With r2SCAN meta-GGA, we obtain for pentatitanium trisilicide (Ti5Si3) in P63/mcm, no. 193 a formation energy of -0.80 eV/atom. Measurements on Ti5Si3 (P63/mcm) find a formation enthalpy of -138.5 kcal/mol (298 K).

With r2SCAN meta-GGA, we obtain for ZnTa2O6 in Imm2 a formation energy of -2.75 eV/atom.

Calculations on Y2GeAs in Cmcm, no. 63 with r2SCAN meta-GGA yield a formation energy of -1.38 eV/atom.

With r2SCANh, we obtain for Ca4Sn3O10 in Cmce, no. 64 a formation energy of -2.36 eV/atom.

Calculations on TaFeSi in Pnma, no. 62 with r2SCAN meta-GGA yield a formation energy of -0.53 eV/atom.

With r2SCAN meta-GGA, we obtain for CaBePH in P3m1 a formation energy of -0.89 eV/atom.

With r2SCAN+U+rVV10, we obtain for VWO4 in Pbcn, no. 60 a formation energy of -2.30 eV/atom.

Calculations on Sc5Ru4Pb in P4/mmm, no. 123 with r2SCAN meta-GGA yield a formation energy of -0.58 eV/atom.

With r2SCAN meta-GGA, we obtain for Ti2CuSb3 in P-4m2, no. 115 a formation energy of -0.33 eV/atom.

Calculations on Zr3Fe8Cu in R3m with r2SCAN meta-GGA yield a formation energy of -0.09 eV/atom.

With r2SCAN+U, we obtain for n = 3 Ruddlesden-Popper Ca4Ti3O10 a formation energy of -3.43 eV/atom. In experiments on Ca4Ti3O10 (Pbca), the formation enthalpy is -5664.7 kJ/mol (298 K).

With r2SCAN meta-GGA, we obtain for Ba2Ca(PO4)2 in C2/m, no. 12 a formation energy of -3.09 eV/atom.

With r2SCAN meta-GGA, we obtain for HfCuGeAs in P4/nmm a formation energy of -0.56 eV/atom.

Calculations on Ti2Re in I4/mmm, no. 139 with DFT (PBEsol) yield a formation energy of -0.27 eV/atom.

Calculations on ordered MgTe0.5Se0.5 in P-4m2, no. 115 with r2SCAN meta-GGA yield a formation energy of -1.24 eV/atom.

With r2SCAN+rVV10, we obtain for BaSm2Te4 in Pnma, no. 62 a formation energy of -1.85 eV/atom.